First-principles data

LDA gives rutile-type IrO<sub>2</sub> (remark: doubtful: it includes the strain energy of another functional's geometry) a formation energy from the elements of -1.18 eV atom⁻¹. Experimentally, it has a formation enthalpy of -241.5 kJ/mol, or -0.8343 eV/atom (298 K).